Within rev-vdW-DF2, the band of the antisymmetric Si-O stretch of O bonded to two Si (one mode per cell) at the reacting site after the step O-SiMe3* + Si2Cl6 → O-Si(SiCl3)Cl2* + SiMe3Cl (earlier: SiMe3(NMe2) binds at O-H and loses NMe2 as HNMe2; SiCl3 = trichlorosilyl) on Q³ α-cristobalite SiO₂(101) surface (4.9 SiOH nm⁻²) (supercell cross-section 1.6 nm²) (remark: not checked against measurements; the product may have lower forms) is found to have an out-of-plane IR intensity per cell of 370 km/mol.

Within DFT (PBEsol), the band of the symmetric Si-H stretch of SiH3 bonded to Si (one mode per cell) at the reacting site after the step SiH3CH3(g) → SiH3* + CH3* (at the two atoms of one dimer (bare Si and bare Si)) on otherwise H-covered Si(001)-2×1 (2.4 nm² cell) (remark: not checked against measurements; the product may have lower forms; rough, from few k-points) is found to have an IR intensity per cell summed over both in-plane directions of 11 km/mol.

Within rev-vdW-DF2, the band of the bend of NH bonded to two Si (mixed with the antisymmetric Si-N stretch of NH bonded to two Si; the 2nd highest in wavenumber of 3 such; 3 modes per cell) on amorphous Si₃N₄ surface terminated with 4.3 NH₂ and 4.3 NH groups per nm² (supercell cross-section 1.2 nm²) (remark: not checked against measurements; one small patch, and a learned potential made the glass) is found to have an out-of-plane IR intensity per cell of 24 km/mol.

The band of the O-H stretch of OH bonded to two Hf (the lower in wavenumber of 2 such; one mode per cell) at the reacting site after the step O-HfCl3* + H2O → O-HfCl2(OH)* + HCl (earlier: HfCl4 binds at O-H and loses Cl as HCl) on amorphous HfO2 with 6.7 OH per nm² (1.2 nm² cell) was studied in r²SCAN+rVV10 (remark: not checked against measurements; one small patch, and a learned potential made the glass; the product may have lower forms), where its out-of-plane IR intensity per cell equals 13 km/mol.